Computed values

compound & space group & system & theory & remark & result \\
\hline
Cu₅Pd(100) surface & C2/m & film thickness 12.7 Å & DFT (PBEsol) & - & density of states N(E) averaged over approximately EF ± 0.2 eV 0.370 states/eV per atom \\
CaF2-type cobalt disilicide(111) surface & - & film thickness 15.3 Å & DFT (PBEsol) & - & density of states N(E) averaged over approximately EF ± 0.2 eV 0.466 states/eV per atom \\
Mo (molybdenum) & - & slab cut parallel to the (001) plane, ca. 11 Å thick & DFT (LDA) & - & density of states N(E) averaged over approximately EF ± 0.2 eV 0.957 states/eV per atom \\
Sn₈AuPd & C222 & - & r2SCAN+rVV10 & - & density of states N(E) averaged over approximately EF ± 0.2 eV 0.353 states/eV per atom \\
HfTi2N3 & I4/mmm & - & WC & - & density of states N(E) averaged over approximately EF ± 0.2 eV 0.357 states/eV per atom \\
MoTiN₂(10-10) surface & P-3m1 & film thickness 5.0 Å & DFT (PBEsol) & - & density of states N(E) averaged over approximately EF ± 0.2 eV 0.524 states/eV per atom \\
In₃Te₄ & R-3m & nanosheet, 1 ML & DFT (LDA) & - & density of states N(E) averaged over approximately EF ± 0.2 eV 0.194 states/eV per atom \\
VPtNi & Imm2 & - & DFT (PBE) & - & density of states N(E) averaged over approximately EF ± 0.2 eV 0.836 states/eV per atom; mean magnitude of the group velocity on the Fermi surface 3.473 10⁵ m/s \\
SnGe₂ & Imm2 & - & DFT (PBE) & doubtful & density of states N(E) averaged over approximately EF ± 0.2 eV 0.058 states/eV per atom \\
GeSi₂C₂Sn(100) surface & I-4m2 & film thickness 5.2 Å & DFT (PBEsol) & doubtful & density of states N(E) averaged over approximately EF ± 0.2 eV 0.507 states/eV per atom \\
ReW₄(0001) surface & R-3m & film thickness 9.1 Å & DFT (PBE) & - & density of states N(E) averaged over approximately EF ± 0.2 eV 0.605 states/eV per atom \\
epsilon-FeSi-type nickel monosilicide(001) surface & - & film thickness 4.5 Å & DFT (PBEsol) & - & density of states N(E) averaged over approximately EF ± 0.2 eV 0.408 states/eV per atom \\
NbSe₂ (niobium diselenide) & P6₃/mmc & nanosheet, 4 ML & DFT (LDA) & - & density of states N(E) averaged over approximately EF ± 0.2 eV 0.908 states/eV per atom \\
SrHfTe6 & Amm2 & sheet, 1 layer & r2SCAN+D3(BJ)-ATM & - & density of states N(E) averaged over approximately EF ± 0.2 eV 0.339 states/eV per atom \\
CoNi2Si6 & P-3m1 & (10-10) surface, 6.5 Å film & DFT (PBE) & - & density of states N(E) averaged over approximately EF ± 0.2 eV 0.515 states/eV per atom \\
InHg & R-3m & - & PBE+D3 & - & density of states N(E) averaged over approximately EF ± 0.2 eV 0.414 states/eV per atom; mean magnitude of the group velocity on the Fermi surface 12.15 10⁵ m/s \\